At the transition-state theory on optB88-vdW//r2SCAN+rVV10 level, H2 adsorbed on a full inhibitor layer of ethanethiol (bound by EtSH → C2H5S* + ½ H2; 6.1 per nm²) on pristine W(110) (1.48 nm² supercell, gas pressure 10 Pa) (remark: r2SCAN+rVV10 missed its lab check on layers' densities and losses) shows a log10 of the equilibrium fractional coverage by the intact molecule, ignoring reactions (250 °C) of -6.0. At the transition-state theory on optB88-vdW//r2SCAN+rVV10 level, diethylzinc adsorbed on a full inhibitor layer of aniline (bound by aniline → C6H6N* + ½ H2; 4.5 per nm²) on bare (100) face of TiN (1.78 nm² supercell, gas pressure 10 Pa) (remark: not checked against measurements; with estimated vibrations) shows a log10 of the equilibrium fractional coverage by the intact molecule, ignoring reactions (250 °C) of -8.3. According to transition-state theory on rev-vdW-DF2//r2SCAN+rVV10, MoCl5 adsorbed on a full inhibitor layer of acetic acid (bound by AcOH + OH* → C2H3O2* + H2O; 4.1 per nm²), less one molecule per cell, on amorphous MoO3 surface bearing 4.1 OH groups per square nanometer, a model of the native oxide on Mo metal (1.46 nm² supercell, gas pressure 10 Pa) (remark: not checked against measurements; a structure isn't fully relaxed; one patch of a glass that a learned potential made; the reference layer relaxed to a lower form; with estimated vibrations) has a log10 of the equilibrium fractional coverage by the intact molecule, ignoring reactions (400 °C) of -7.7. At the transition-state theory on rev-vdW-DF2//r2SCAN+rVV10 level, bis(ethylcyclopentadienyl)ruthenium adsorbed on bare (100) face of TiC (1.21 nm² supercell, gas pressure 10 Pa) (remark: not checked against measurements) shows a log10 of the equilibrium fractional coverage by the intact molecule, ignoring reactions (250 °C) of -6.3. According to transition-state theory on rev-vdW-DF2//r2SCAN+rVV10, H2 adsorbed on amorphous Al2O3 with 7.2 OH per nm² after the reaction O-H* + Ru(EtCp)(NC4H4) → O-Ru(EtCp)* + pyrrole (1.11 nm² supercell, gas pressure 10 Pa) (remark: not checked against measurements; one patch of a glass that a learned potential made; the precursor's own reaction is doubtful; the reference surface relaxed to a lower form; the slab has a lower form) has a log10 of the equilibrium fractional coverage by the intact molecule, ignoring reactions (250 °C) of -9.4. At the transition-state theory on optB88-vdW//r2SCAN+rVV10 level, Mo(CO)6 adsorbed on a full inhibitor layer of butyltrihydroxysilane (bound by Si(nBu)(OH)3 → SiC4H11O3* + ½ H2; 5.2 per nm²), less one molecule per cell, on pristine Mo(110) (1.54 nm² supercell, gas pressure 10 Pa) (remark: not checked against measurements; the reference layer relaxed to a lower form; with estimated vibrations) shows a log10 of the equilibrium fractional coverage by the intact molecule, ignoring reactions (250 °C) of -7.1. At the transition-state theory on ωB97M-V//r2SCAN+rVV10 level, H2O adsorbed on a full inhibitor layer of butanoic acid (bound by nPrCOOH + OH* → C4H7O2* + H2O; 3.4 per nm²) on a-SiO2 with an OH site density of 4.1 sites/nm² (1.45 nm² supercell, gas pressure 10 Pa) (remark: r2SCAN+rVV10 missed its lab check on layers' densities and losses; one patch of a glass that a learned potential made; the slab has a lower form) shows a log10 of the equilibrium fractional coverage by the intact molecule, ignoring reactions (250 °C) of -7.5. At the transition-state theory on optB88-vdW//r2SCAN+rVV10 level, bis(ethylcyclopentadienyl)ruthenium adsorbed on a full inhibitor layer of 1-hexene (bound by BuCHCH2 → C6H11* + ½ H2; 4.4 per nm²) on pristine Ru(0001) (1.57 nm² supercell, gas pressure 10 Pa) (remark: not checked against measurements; with estimated vibrations) shows a log10 of the equilibrium fractional coverage by the intact molecule, ignoring reactions (250 °C) of -6.1. At the transition-state theory on r2SCAN+rVV10 level, bis(ethylcyclopentadienyl)ruthenium adsorbed on a full inhibitor layer of aniline (bound by aniline → C6H6N* + ½ H2; 2.4 per nm²), less one molecule per cell, on bare Ta(110) (1.23 nm² cell, gas at 10 Pa) (remark: not checked against measurements; with estimated vibrations) shows a log10 of the equilibrium fractional coverage by the intact molecule, ignoring reactions (250 °C) of 0.0. At the transition-state theory on rev-vdW-DF2//r2SCAN+rVV10 level, Si3H8 adsorbed on Si0.5Ge0.5(100)-(2×1), with one Cl on each dimer atom (1.22 nm² cell, gas at 10 Pa) (remark: not checked against measurements; one random arrangement of the alloy) shows a log10 of the equilibrium fractional coverage by the intact molecule, ignoring reactions (250 °C) of -9.8. At the transition-state theory on ωB97M-V//r2SCAN+rVV10 level, diethylzinc adsorbed on a-HfO2 with an OH site density of 6.7 sites/nm² (1.19 nm² supercell, gas pressure 10 Pa) (remark: not checked against measurements; one patch of a glass that a learned potential made) shows a log10 of the equilibrium fractional coverage by the intact molecule, ignoring reactions (250 °C) of -3.2. At the transition-state theory on r2SCAN+rVV10 level, bis(ethylcyclopentadienyl)ruthenium adsorbed on a full inhibitor layer of 1,2,4-triazole (bound by triazole → C2H2N3* + ½ H2; 5.4 per nm²) on pristine Cu(111) (1.48 nm² supercell, gas pressure 10 Pa) (remark: not checked against measurements; with estimated vibrations) shows a log10 of the equilibrium fractional coverage by the intact molecule, ignoring reactions (250 °C) of -7.9. According to transition-state theory on optB88-vdW//r2SCAN+rVV10, H2 adsorbed on a full inhibitor layer of acetylacetone (enol) (bound by Hacac → C5H7O2* + H*; 2.6 per nm²) on clean TiSi2(001) with the C54 structure (1.57 nm² supercell, gas pressure 10 Pa) (remark: r2SCAN+rVV10 missed its lab check on layers' densities and losses; the slab has a lower form) has a log10 of the equilibrium fractional coverage by the intact molecule, ignoring reactions (250 °C) of -6.7. At the transition-state theory on rev-vdW-DF2//r2SCAN+rVV10 level, Si2H6 adsorbed on bare (100)-oriented Ge surface reconstructed into a p(2×2) pattern of tilted dimers (1.28 nm² supercell, gas pressure 10 Pa) (remark: this method missed its lab check on desorption) shows a log10 of the equilibrium fractional coverage by the intact molecule, ignoring reactions (250 °C) of -7.4. According to transition-state theory on ωB97M-V//r2SCAN+rVV10, tricarbonyl(trimethylenemethane)ruthenium adsorbed on a full inhibitor layer of aniline (bound by aniline + OH* → C6H6N* + H2O; 3.3 per nm²), less one molecule per cell, on hexagonal La2O3(0001) surface with a hydroxyl density of 10.0 OH/nm² (1.20 nm² supercell, gas pressure 10 Pa) (remark: not checked against measurements; the slab has a lower form; the surface has many forms, and lower ones may exist; with estimated vibrations) has a log10 of the equilibrium fractional coverage by the intact molecule, ignoring reactions (250 °C) of -5.6. According to transition-state theory on r2SCAN+rVV10, MoO2Cl2 adsorbed on a full inhibitor layer of butanethiol (bound by BuSH → C4H9S* + ½ H2; 5.7 per nm²), less one molecule per cell, on pristine Ir(111) (1.59 nm² supercell, gas pressure 10 Pa) (remark: not checked against measurements; the adsorbed precursor is ionized, so this holds only at about one per cell; with estimated vibrations) has a log10 of the equilibrium fractional coverage by the intact molecule, ignoring reactions (400 °C) of -5.1.